Calculated properties

Calculations on TaNb2C3 in R32 (-1.5% uniaxial strain along [0001]) with PET-MAD-S 1.6 (machine-learned potential) yield a softest optical mode frequency at q = 0 (negative if unstable) of 166.8 cm^-1.